Relaxed structures from a DFT study of interstitial H near the interface of SiO2 on Si0.5Ge0.5(001) strained to Si

They can include metastable forms and reference structures, such as a clean host or a free molecule. Learned potentials proposed many of the starting structures, and made any amorphous part.

A periodic cell (Ge44H7O69Si89, net moment 1 μB), relaxed in r2SCAN:
209
Lattice="10.8886 0 0 0 10.8886 0 0.5626 0.159 30.5215" pbc="T T T"
H 2.379 6.035 0.06
Si 1.615 7.302 0.096
O 8.475 2.742 0.227
Si 3.927 9.433 0.565
Si 1.318 1.255 0.708
Si 7.385 1.593 0.701
Si 4.423 4.133 0.705
Si 9.192 9.078 0.732
Si 9.486 3.91 0.826
Si 7.515 7.353 0.761
Ge 0.236 8.135 1.887
Ge 5.592 8.24 1.881
Si 2.825 0.024 2.013
Ge 5.808 2.778 2.048
Si 8.303 5.518 2.04
Ge 0.141 2.704 2.139
Si 8.326 10.823 2.071
Si 2.949 5.225 2.175
Ge 4.263 1.394 3.365
Ge 4.274 6.791 3.362
Ge 9.776 6.774 3.415
Si 1.53 9.51 3.386
Si 6.896 9.554 3.43
Ge 9.657 1.293 3.51
Si 1.553 3.996 3.531
Si 7.045 4.158 3.507
Si 2.908 8.179 4.763
Si 8.347 8.196 4.756
Si 2.933 2.697 4.869
Si 8.361 2.756 4.862
Ge 0.192 5.386 4.892
Ge 5.608 5.439 4.88
Ge 0.173 10.796 4.873
Ge 5.569 10.88 4.862
Ge 6.994 1.383 6.245
Ge 1.602 6.812 6.231
Ge 7.05 6.822 6.236
Si 4.198 9.5 6.233
Si 9.639 9.492 6.246
Ge 1.582 1.305 6.254
Si 9.694 4.048 6.285
Si 4.226 4.082 6.263
Si 8.344 5.396 7.647
Ge 0.17 8.173 7.636
Ge 5.625 8.199 7.637
Si 8.321 10.858 7.643
Ge 0.201 2.711 7.67
Ge 5.622 2.762 7.667
Si 2.897 5.416 7.663
Si 2.877 10.809 7.665
Ge 4.211 1.349 9.025
Ge 9.689 6.764 9.045
Ge 9.664 1.335 9.075
Si 1.576 4.065 9.064
Si 7.014 4.085 9.076
Ge 4.241 6.801 9.069
Si 1.536 9.5 9.071
Si 6.983 9.542 9.059
Si 8.328 8.161 10.405
Si 2.918 2.734 10.458
Si 8.336 2.743 10.483
Ge 5.63 5.407 10.486
Ge 11.065 5.371 10.466
Si 2.883 8.187 10.471
Ge 11.051 10.829 10.49
Ge 5.582 10.882 10.457
Si 9.622 9.469 11.831
Ge 1.587 1.349 11.864
Ge 6.943 1.393 11.886
Si 4.248 4.063 11.881
Si 9.688 4.059 11.895
Ge 1.569 6.761 11.866
Ge 7.033 6.807 11.88
Si 4.195 9.563 11.865
Ge 10.98 8.101 13.223
Ge 5.608 8.236 13.21
Si 8.246 10.794 13.186
Ge 11.093 2.718 13.276
Si 2.934 5.397 13.274
Si 8.365 5.407 13.299
Si 2.888 10.879 13.332
Ge 5.59 2.787 13.383
Ge 9.627 1.24 14.516
Ge 4.288 6.842 14.636
Si 1.476 9.435 14.563
Si 1.61 4.064 14.671
Si 6.937 9.53 14.681
Ge 4.196 1.391 14.828
Si 7.044 4.141 14.758
Ge 9.661 6.767 14.78
Si 10.952 10.709 15.875
Si 8.399 2.65 15.982
Si 2.816 8.158 15.975
Ge 11.146 5.37 16.113
Ge 5.833 5.701 16.133
Si 8.277 8.223 16.098
Si 3.042 2.982 16.23
Ge 5.641 10.884 16.179
O 1.099 0.868 16.594
Si 10.105 3.587 17.273
Si 3.989 9.611 17.347
Si 7.336 1.156 17.432
Si 4.249 4.59 17.368
Si 1.846 6.572 17.411
Si 9.455 9.738 17.382
Si 0.834 1.98 17.744
O 2.327 2.634 17.723
Ge 6.943 7.179 17.791
O 3.085 5.624 17.92
O 8.432 10.919 17.928
H 3.076 10.566 18.035
H 9.67 3.98 18.625
O 6.826 1.996 18.736
O 5.029 3.96 18.65
O 1.129 7.194 18.736
O 10.018 8.95 18.71
Si 5.325 8.559 18.887
O 0.39 1.179 19.079
Si 6.339 3.391 19.399
O 7.561 4.466 19.432
O 9.607 6.399 19.469
Si 10.651 7.652 19.46
Si 8.023 6.021 19.657
O 5.933 9.841 19.741
O 4.681 7.55 20.017
Si 10.947 1.207 20.658
O 5.87 3.091 20.9
O 9.344 1.151 20.966
O 11.043 8.111 20.962
O 0.681 2.574 21.224
O 7.75 6.335 21.241
Si 5.631 10.402 21.237
O 4.639 0.785 21.305
O 0.701 10.745 21.304
O 3.273 2.981 21.524
Si 4.519 7.668 21.628
Si 4.726 2.341 21.754
Si 10.907 9.406 21.921
O 7.029 10.902 21.85
O 1.586 4.949 21.956
O 3.002 7.271 22.022
Si 8.591 0.247 22.096
Si 1.799 3.331 22.104
O 4.923 9.186 22.057
O 9.322 9.691 22.129
O 5.477 6.634 22.401
Si 6.981 6.124 22.658
Si 2.329 6.064 22.866
O 6.979 4.575 23.149
O 5.221 2.529 23.287
O 0.7 9.113 23.347
O 8.765 0.984 23.517
O 1.574 2.795 23.609
O 3.491 5.252 23.651
O 7.604 7.036 23.844
O 1.354 6.668 23.995
Si 6.213 3.511 24.115
H 2.014 3.224 24.35
Si 0.592 7.995 24.506
O 9.964 7.575 24.771
O 7.245 2.583 24.941
Si 8.116 1.22 24.97
O 5.344 4.346 25.2
Si 3.936 5.128 25.191
Si 8.475 7.196 25.197
O 7.197 10.816 25.36
O 2.747 4.242 25.861
O 4.086 6.59 25.851
O 1.212 8.569 25.867
O 9.347 1.42 26.002
O 8.453 5.761 25.973
O 7.94 8.392 26.166
O 5.43 8.882 26.214
H 2.727 10.573 26.207
Si 6.88 9.603 26.395
O 0.7 2.797 26.71
Si 4.537 7.718 26.922
Si 2.081 9.455 26.903
Si 10.112 2.257 27.148
Si 1.985 3.666 27.166
Si 8.802 5.152 27.434
O 9.218 3.581 27.465
O 3.223 8.454 27.514
O 3.035 2.707 27.94
O 6.923 10.289 27.871
O 5.138 4.283 27.964
O 10.039 6.038 28.001
O 1.57 4.928 28.083
O 5.379 6.944 28.085
O 1.121 10.056 28.061
O 5.372 1.577 28.23
O 10.324 1.224 28.387
O 7.503 5.337 28.371
Si 4.512 2.907 28.567
Si 5.931 5.528 28.657
Si 6.21 0.377 28.95
Si 11.336 5.746 28.916
Si 11.01 10.809 29.083
O 1.078 7.162 29.411
O 9.921 9.752 29.673
O 5.196 10.376 29.84
O 7.339 1.079 29.864
H 7.827 7.217 29.854
O 10.879 4.795 30.141
H 2.466 2.256 30.196
O 4.434 3.154 30.169
O 5.679 5.449 30.265
O 0.907 0.368 30.422
O 3.33 8.616 30.429

A periodic cell (Ge44H7O69Si89, net moment 1 μB), relaxed in r2SCAN:
209
Lattice="10.8886 0 0 0 10.8886 0 0.5626 0.159 30.5215" pbc="T T T"
O 8.353 2.653 0.328
Si 4.374 4.113 0.626
Si 1.577 6.967 0.564
Si 1.329 1.263 0.713
Si 9.148 9.096 0.748
Si 7.238 1.518 0.751
Si 7.524 7.333 0.751
Si 9.446 3.753 0.856
Si 4.605 9.998 0.915
Si 2.75 5.34 1.862
Si 2.83 0.06 2.043
Si 8.336 5.496 2.002
Ge 0.147 8.226 1.97
Ge 5.67 8.192 1.983
Ge 5.699 2.787 2.057
Si 8.235 10.791 2.106
Ge 0.101 2.615 2.203
Ge 4.166 6.748 3.272
Ge 4.198 1.445 3.432
Si 1.522 4.062 3.436
Ge 9.715 6.803 3.449
Si 1.513 9.551 3.414
Ge 9.588 1.239 3.55
Si 7.02 4.157 3.462
Si 6.911 9.518 3.536
Si 2.881 8.172 4.74
Ge 5.548 5.44 4.813
Si 2.881 2.796 4.866
Si 8.314 2.758 4.854
Ge 0.165 5.397 4.867
Si 8.334 8.188 4.85
Ge 0.147 10.804 4.913
Ge 5.534 10.895 4.873
Ge 1.535 1.373 6.241
Ge 1.574 6.817 6.221
Ge 6.968 6.813 6.232
Si 4.16 9.507 6.222
Ge 6.963 1.39 6.256
Si 4.209 4.113 6.271
Si 9.657 4.058 6.264
Si 9.641 9.49 6.301
Si 8.295 5.398 7.628
Ge 5.58 8.212 7.641
Si 2.838 10.845 7.634
Ge 0.154 2.74 7.678
Ge 5.592 2.773 7.67
Si 2.877 5.441 7.666
Ge 0.168 8.168 7.663
Si 8.299 10.87 7.655
Ge 4.18 1.355 9.019
Ge 9.65 6.762 9.033
Ge 9.634 1.351 9.084
Si 1.55 4.082 9.06
Si 6.988 4.091 9.077
Ge 4.21 6.821 9.082
Si 1.522 9.527 9.068
Si 6.955 9.549 9.058
Si 8.304 8.168 10.399
Si 2.89 2.744 10.452
Si 8.309 2.755 10.49
Ge 5.607 5.419 10.484
Ge 11.034 5.38 10.46
Si 2.863 8.215 10.476
Ge 11.028 10.843 10.489
Ge 5.555 10.891 10.452
Si 9.599 9.478 11.825
Ge 1.566 1.359 11.864
Ge 6.915 1.401 11.884
Si 4.225 4.069 11.876
Si 9.669 4.067 11.897
Ge 1.542 6.777 11.852
Ge 7.013 6.815 11.877
Si 4.179 9.577 11.873
Ge 10.961 8.112 13.217
Ge 5.594 8.245 13.21
Si 8.222 10.803 13.18
Ge 11.075 2.727 13.276
Si 2.911 5.41 13.261
Si 8.347 5.416 13.297
Si 2.87 10.891 13.334
Ge 5.566 2.793 13.382
Ge 9.607 1.245 14.51
Ge 4.272 6.848 14.628
Si 1.461 9.439 14.559
Si 1.597 4.075 14.665
Si 6.921 9.538 14.681
Ge 4.179 1.395 14.833
Si 7.027 4.146 14.752
Ge 9.649 6.775 14.773
Si 10.941 10.718 15.864
Si 8.38 2.655 15.977
Si 2.804 8.163 15.97
Ge 11.133 5.379 16.108
Ge 5.82 5.709 16.123
Si 8.276 8.238 16.087
Si 3.033 2.995 16.223
Ge 5.622 10.882 16.187
O 1.096 0.887 16.559
Si 10.091 3.594 17.261
Si 7.322 1.158 17.429
Si 4.24 4.6 17.364
Si 1.837 6.577 17.404
Si 3.978 9.596 17.363
Si 9.45 9.752 17.379
Si 0.823 1.988 17.716
O 2.314 2.646 17.715
Ge 6.949 7.184 17.771
O 3.077 5.633 17.92
O 8.421 10.925 17.925
H 3.064 10.547 18.057
O 5.022 3.965 18.645
H 9.672 3.977 18.621
O 6.814 1.996 18.736
O 1.128 7.208 18.728
O 10.01 8.96 18.708
Si 5.341 8.548 18.89
O 0.371 1.168 19.038
Si 6.337 3.399 19.386
O 7.562 4.47 19.404
O 9.61 6.407 19.462
Si 10.65 7.664 19.452
Si 8.024 6.024 19.634
O 5.937 9.848 19.727
O 4.766 7.523 20.047
Si 10.952 1.218 20.62
O 5.879 3.113 20.895
O 9.355 1.165 20.952
O 11.049 8.124 20.953
O 0.693 2.595 21.155
O 7.743 6.328 21.218
Si 5.647 10.414 21.222
O 4.657 0.798 21.289
O 0.717 10.764 21.27
O 3.282 2.986 21.501
Si 4.735 2.353 21.74
Si 4.576 7.674 21.653
O 7.049 10.907 21.828
O 1.606 4.967 21.899
Si 10.933 9.428 21.902
O 3.051 7.274 22.013
Si 8.607 0.263 22.084
Si 1.801 3.346 22.052
O 4.944 9.206 22.056
O 9.352 9.714 22.137
O 5.536 6.683 22.486
Si 7.035 6.116 22.663
Si 2.343 6.068 22.826
O 7.009 4.561 23.138
O 5.22 2.54 23.277
O 0.759 9.147 23.316
O 8.759 1.009 23.503
O 1.543 2.816 23.554
O 3.487 5.247 23.627
O 7.761 6.981 23.826
O 1.344 6.673 23.936
Si 6.224 3.512 24.103
H 2.003 3.22 24.297
Si 0.677 8.036 24.481
O 7.228 2.568 24.947
O 10.051 7.7 24.854
Si 8.1 1.203 24.956
O 5.364 4.381 25.169
Si 3.931 5.114 25.165
Si 8.578 7.199 25.204
O 7.182 10.785 25.313
O 2.767 4.181 25.813
O 1.424 8.589 25.789
O 4.029 6.573 25.853
O 9.323 1.372 26.002
O 8.635 5.779 25.999
O 7.929 8.357 26.14
O 5.417 8.852 26.182
Si 6.877 9.57 26.351
H 2.851 10.599 26.362
O 0.745 2.674 26.627
Si 4.561 7.675 26.911
Si 2.16 9.444 26.94
Si 10.147 2.199 27.114
Si 2.02 3.547 27.1
O 9.31 3.556 27.431
Si 8.901 5.128 27.459
O 3.277 8.419 27.608
O 6.953 10.24 27.827
O 3.089 2.601 27.859
O 5.171 4.235 27.898
O 5.438 6.886 28.025
O 5.431 1.531 28.132
O 1.59 4.773 28.052
O 1.11 9.945 28.06
O 10.114 5.967 28.155
O 7.551 5.282 28.324
O 10.367 1.175 28.355
Si 4.559 2.845 28.488
Si 5.979 5.467 28.601
Si 6.243 0.341 28.891
Si 11.38 5.447 29.024
Si 11.043 10.773 29.079
H 3.287 8.259 29.502
O 9.939 9.756 29.697
O 7.347 1.045 29.828
O 1.208 6.648 29.814
H 7.755 7.248 29.85
O 5.213 10.341 29.79
O 10.857 4.329 30.048
O 4.482 3.084 30.089
O 5.712 5.388 30.201
H 2.445 2.363 30.264
O 0.998 0.356 30.366
O 3.322 8.081 30.457

A periodic cell (Ge44H7O69Si89, net moment 1 μB), relaxed in r2SCAN:
209
Lattice="10.8886 0 0 0 10.8886 0 0.5626 0.159 30.5215" pbc="T T T"
O 8.391 2.672 0.33
Si 4.393 4.132 0.626
Si 4.044 9.432 0.607
Si 1.335 1.245 0.713
Si 9.131 9.103 0.742
Si 7.286 1.547 0.764
Si 9.489 3.794 0.823
Si 7.513 7.341 0.752
Si 1.019 6.435 0.905
Si 2.805 5.336 1.919
Ge 5.648 8.247 1.941
Si 8.362 5.51 1.988
Ge 0.1 8.257 2.01
Si 2.837 10.893 2.008
Ge 5.717 2.798 2.052
Si 8.27 10.813 2.116
Ge 0.142 2.656 2.174
Ge 4.209 6.778 3.284
Ge 4.216 1.404 3.386
Si 1.527 9.548 3.425
Ge 9.631 1.275 3.533
Si 1.559 4.05 3.458
Si 7.041 4.17 3.453
Ge 9.669 6.829 3.487
Si 6.889 9.551 3.51
Si 2.891 8.168 4.75
Si 8.331 2.768 4.845
Ge 5.564 5.44 4.815
Si 2.895 2.745 4.853
Ge 0.17 5.407 4.853
Si 8.278 8.2 4.86
Ge 0.15 10.806 4.908
Ge 5.535 10.904 4.879
Ge 1.542 1.356 6.25
Ge 6.976 1.401 6.248
Si 4.215 4.094 6.25
Ge 1.575 6.815 6.221
Si 4.161 9.51 6.228
Si 9.669 4.069 6.259
Ge 6.952 6.815 6.255
Si 9.624 9.498 6.286
Si 8.305 5.404 7.63
Ge 0.161 8.175 7.649
Si 2.843 10.841 7.646
Ge 0.161 2.743 7.673
Ge 5.603 2.779 7.665
Si 2.88 5.427 7.651
Ge 5.569 8.214 7.656
Si 8.301 10.877 7.653
Ge 4.189 1.361 9.016
Ge 9.656 6.769 9.034
Ge 9.638 1.357 9.081
Si 1.555 4.082 9.057
Si 6.995 4.097 9.076
Ge 4.2 6.812 9.081
Si 1.517 9.523 9.068
Si 6.957 9.553 9.057
Si 8.307 8.173 10.399
Si 2.896 2.747 10.45
Si 8.314 2.761 10.489
Ge 5.61 5.422 10.483
Ge 11.041 5.385 10.456
Si 2.857 8.209 10.475
Ge 11.03 10.847 10.488
Ge 5.56 10.897 10.453
Si 9.601 9.483 11.825
Ge 1.571 1.363 11.861
Ge 6.92 1.407 11.883
Si 4.229 4.073 11.875
Si 9.674 4.073 11.895
Ge 1.542 6.777 11.859
Ge 7.016 6.82 11.876
Si 4.179 9.578 11.866
Ge 10.961 8.116 13.218
Ge 5.597 8.251 13.207
Si 8.226 10.809 13.18
Ge 11.081 2.733 13.274
Si 2.916 5.413 13.263
Si 8.351 5.422 13.296
Si 2.874 10.894 13.33
Ge 5.57 2.799 13.382
Ge 9.612 1.252 14.507
Ge 4.277 6.853 14.627
Si 1.464 9.445 14.556
Si 1.601 4.079 14.667
Si 6.924 9.545 14.679
Ge 4.182 1.4 14.83
Si 7.031 4.152 14.751
Ge 9.65 6.781 14.774
Si 10.945 10.724 15.863
Si 8.387 2.662 15.974
Si 2.808 8.169 15.966
Ge 11.137 5.385 16.109
Ge 5.826 5.716 16.124
Si 8.279 8.245 16.088
Si 3.038 2.999 16.226
Ge 5.626 10.89 16.185
O 1.1 0.891 16.562
Si 10.095 3.6 17.261
Si 7.327 1.167 17.426
Si 4.246 4.606 17.364
Si 1.843 6.584 17.402
Si 3.979 9.605 17.356
Si 9.454 9.759 17.379
Si 0.827 1.993 17.719
O 2.318 2.649 17.718
Ge 6.951 7.194 17.772
O 3.082 5.639 17.918
O 8.425 10.933 17.924
H 3.065 10.555 18.05
O 5.029 3.976 18.646
H 9.674 3.983 18.621
O 6.824 2.01 18.733
O 1.136 7.219 18.726
O 10.017 8.971 18.708
Si 5.34 8.56 18.886
O 0.373 1.174 19.041
Si 6.346 3.411 19.386
O 7.57 4.485 19.407
O 9.619 6.418 19.459
Si 10.659 7.675 19.452
Si 8.033 6.039 19.633
O 5.934 9.86 19.723
O 4.759 7.536 20.041
Si 10.962 1.225 20.625
O 5.893 3.122 20.895
O 9.367 1.173 20.967
O 11.062 8.133 20.953
O 0.706 2.604 21.153
O 7.755 6.35 21.217
Si 5.652 10.421 21.221
O 4.67 0.81 21.3
O 0.73 10.773 21.275
O 3.296 3.001 21.501
Si 4.575 7.683 21.648
Si 4.749 2.367 21.743
O 7.061 10.901 21.822
O 1.614 4.975 21.904
Si 10.949 9.435 21.907
O 3.05 7.288 22.014
Si 8.616 0.262 22.091
Si 1.813 3.354 22.05
O 4.948 9.213 22.054
O 9.368 9.718 22.143
O 5.537 6.684 22.469
Si 7.041 6.136 22.659
Si 2.348 6.08 22.83
O 7.032 4.58 23.134
O 5.236 2.562 23.279
O 0.776 9.153 23.321
O 8.751 0.999 23.515
O 1.558 2.819 23.551
O 3.501 5.268 23.625
O 7.745 7.016 23.824
O 1.349 6.68 23.944
Si 6.246 3.533 24.101
H 2.032 3.216 24.289
Si 0.679 8.043 24.487
O 10.047 7.715 24.84
O 7.244 2.587 24.949
Si 8.101 1.212 24.969
O 5.391 4.411 25.164
Si 3.946 5.12 25.16
Si 8.572 7.223 25.198
O 7.172 10.809 25.352
O 2.798 4.149 25.783
O 1.414 8.586 25.808
O 4.023 6.57 25.871
O 9.332 1.376 26.004
O 8.623 5.795 25.979
O 7.936 8.379 26.149
O 5.421 8.855 26.193
Si 6.876 9.582 26.379
H 2.85 10.595 26.36
O 0.769 2.648 26.621
Si 4.563 7.678 26.921
Si 2.159 9.446 26.951
Si 10.162 2.204 27.11
Si 2.046 3.529 27.074
O 9.335 3.576 27.402
Si 8.919 5.146 27.434
O 3.284 8.429 27.621
O 3.12 2.601 27.848
O 5.202 4.243 27.9
O 6.939 10.233 27.868
O 1.611 4.776 27.991
O 5.452 6.896 28.032
O 10.146 5.997 28.094
O 1.12 9.965 28.073
O 5.468 1.552 28.175
O 7.58 5.301 28.321
O 10.363 1.184 28.36
Si 4.578 2.862 28.497
Si 6.006 5.478 28.601
Si 6.252 0.347 28.938
Si 11.402 5.448 28.961
Si 11.032 10.777 29.085
H 3.442 8.452 29.552
O 9.927 9.75 29.687
O 1.279 6.61 29.79
H 7.766 7.264 29.844
O 5.203 10.399 29.834
O 7.367 1.018 29.882
O 10.832 4.318 29.952
O 4.464 3.123 30.092
H 2.475 2.289 30.227
O 5.741 5.4 30.203
O 0.954 0.355 30.396
O 3.582 8.455 30.514

A periodic cell (Ge44H7O69Si89, net moment 1 μB), relaxed in r2SCAN:
209
Lattice="10.8886 0 0 0 10.8886 0 0.5626 0.159 30.5215" pbc="T T T"
O 2.836 8.238 0.086
O 8.372 2.667 0.264
Si 3.937 9.351 0.603
Si 1.319 1.241 0.703
Si 4.44 4.133 0.661
Si 7.502 7.337 0.746
Si 9.171 9.057 0.726
Si 7.303 1.519 0.759
Si 9.432 3.798 0.832
Si 2.814 5.419 1.872
Ge 5.623 8.241 1.917
Si 8.3 5.496 2.007
Ge 0.138 8.167 1.982
Si 2.802 10.872 2.001
Ge 5.738 2.755 2.074
Si 8.319 10.793 2.11
Ge 0.11 2.653 2.152
Ge 4.212 6.787 3.298
Ge 4.201 1.378 3.367
Si 1.524 4.104 3.381
Si 1.487 9.524 3.409
Ge 9.632 1.276 3.542
Si 7.018 4.151 3.479
Ge 9.682 6.8 3.45
Si 6.884 9.552 3.472
Si 2.88 8.181 4.747
Si 2.876 2.776 4.782
Ge 5.548 5.436 4.824
Si 8.277 8.19 4.817
Si 8.329 2.762 4.858
Ge 0.158 5.402 4.852
Ge 0.143 10.803 4.912
Ge 5.532 10.894 4.866
Ge 1.544 1.38 6.217
Ge 6.964 1.391 6.243
Si 4.188 4.087 6.232
Ge 1.568 6.815 6.21
Ge 6.955 6.817 6.238
Si 4.159 9.51 6.223
Si 9.667 4.064 6.264
Si 9.608 9.487 6.267
Ge 5.584 2.774 7.65
Si 2.865 5.421 7.643
Si 8.299 5.405 7.623
Ge 0.149 8.171 7.637
Ge 5.565 8.209 7.647
Si 2.841 10.858 7.625
Si 8.288 10.866 7.646
Ge 0.159 2.737 7.67
Ge 4.182 1.36 9.014
Ge 9.649 6.768 9.029
Si 1.51 9.531 9.044
Ge 9.632 1.347 9.07
Si 1.546 4.079 9.056
Si 6.982 4.093 9.06
Ge 4.194 6.805 9.068
Si 6.947 9.546 9.054
Si 2.888 2.745 10.448
Si 8.3 8.169 10.396
Ge 5.551 10.893 10.448
Si 8.302 2.755 10.474
Ge 5.601 5.417 10.474
Ge 11.031 5.383 10.453
Si 2.848 8.21 10.455
Ge 11.023 10.841 10.479
Ge 1.536 6.78 11.848
Si 9.595 9.48 11.82
Ge 1.561 1.357 11.855
Ge 6.913 1.403 11.877
Si 4.221 4.071 11.871
Si 9.662 4.067 11.885
Ge 7.007 6.814 11.87
Si 4.168 9.572 11.857
Ge 10.955 8.114 13.214
Ge 5.586 8.246 13.2
Si 8.219 10.805 13.176
Ge 11.069 2.728 13.265
Si 2.909 5.414 13.256
Si 8.341 5.415 13.289
Si 2.864 10.888 13.324
Ge 5.562 2.794 13.377
Ge 9.604 1.247 14.505
Ge 4.269 6.85 14.624
Si 1.457 9.442 14.556
Si 1.591 4.076 14.655
Si 7.021 4.147 14.746
Si 6.914 9.539 14.675
Ge 4.173 1.393 14.825
Ge 9.64 6.776 14.767
Si 10.935 10.719 15.863
Si 8.376 2.657 15.971
Si 2.802 8.166 15.966
Ge 11.128 5.381 16.098
Ge 5.818 5.711 16.121
Si 8.265 8.236 16.084
Si 3.026 2.995 16.217
Ge 5.617 10.885 16.183
O 1.085 0.884 16.57
Si 10.084 3.599 17.253
Si 7.317 1.162 17.426
Si 4.237 4.599 17.358
Si 1.833 6.578 17.394
Si 3.975 9.599 17.361
Si 9.442 9.75 17.374
Si 0.814 1.994 17.72
O 2.306 2.651 17.708
Ge 6.944 7.183 17.776
O 3.072 5.632 17.91
O 8.415 10.926 17.919
H 3.059 10.55 18.051
O 5.02 3.967 18.639
H 9.66 3.989 18.609
O 6.813 2.003 18.733
O 1.121 7.208 18.717
O 10.005 8.96 18.701
Si 5.335 8.55 18.892
O 0.36 1.191 19.049
Si 6.332 3.403 19.388
O 7.557 4.475 19.411
Si 10.648 7.665 19.448
O 9.607 6.409 19.462
Si 8.023 6.027 19.646
O 5.939 9.845 19.729
O 4.752 7.526 20.045
Si 10.952 1.223 20.634
O 5.872 3.117 20.894
O 11.058 8.125 20.944
O 9.358 1.164 20.979
O 0.697 2.593 21.181
O 7.754 6.33 21.232
Si 5.653 10.407 21.228
O 4.67 0.795 21.293
O 0.725 10.763 21.263
O 3.284 2.976 21.529
Si 4.57 7.67 21.654
Si 4.742 2.349 21.751
O 7.059 10.887 21.837
O 1.609 4.961 21.927
Si 10.95 9.425 21.901
O 3.048 7.268 22.02
Si 8.614 0.249 22.105
Si 1.804 3.341 22.081
O 4.943 9.201 22.057
O 9.369 9.706 22.145
O 5.533 6.673 22.474
Si 7.034 6.121 22.675
Si 2.349 6.067 22.849
O 7.015 4.566 23.149
O 5.245 2.528 23.282
O 0.792 9.144 23.305
O 8.76 0.978 23.531
O 1.546 2.811 23.583
O 3.5 5.247 23.641
O 7.733 6.997 23.846
O 1.359 6.678 23.962
Si 6.239 3.507 24.113
H 1.999 3.219 24.328
Si 0.683 8.048 24.484
O 10.043 7.723 24.806
Si 8.122 1.21 24.989
O 7.251 2.573 24.956
O 5.371 4.358 25.183
Si 3.95 5.114 25.178
Si 8.583 7.218 25.205
O 7.209 10.806 25.398
O 2.776 4.204 25.838
O 1.395 8.606 25.805
O 4.079 6.565 25.863
O 9.36 1.414 26.008
O 8.67 5.793 25.988
O 7.96 8.369 26.171
O 5.445 8.848 26.2
Si 6.894 9.569 26.405
H 2.87 10.587 26.366
O 0.79 2.677 26.667
Si 4.588 7.67 26.931
Si 2.181 9.433 26.95
Si 10.183 2.22 27.134
Si 2.046 3.578 27.137
O 9.378 3.598 27.453
Si 8.96 5.169 27.455
O 3.287 8.396 27.582
O 3.126 2.644 27.889
O 5.263 4.213 27.938
O 6.926 10.205 27.903
O 5.507 6.883 28.026
O 1.602 4.801 28.086
O 10.161 6.052 28.12
O 1.134 9.964 28.067
O 5.421 1.508 28.241
O 7.623 5.312 28.336
O 10.365 1.176 28.368
Si 4.587 2.861 28.541
Si 6.05 5.47 28.621
Si 6.183 0.273 28.977
Si 11.416 5.566 29.022
Si 11.04 10.76 29.076
H 3.579 6.192 29.442
O 9.935 9.727 29.676
O 1.268 6.792 29.786
H 7.767 7.256 29.837
O 5.112 10.273 29.808
O 7.281 0.932 29.955
O 4.463 3.141 30.133
O 10.851 4.493 30.078
H 2.466 2.285 30.221
O 5.838 5.368 30.237
O 0.944 0.342 30.398
Si 2.778 6.884 30.469
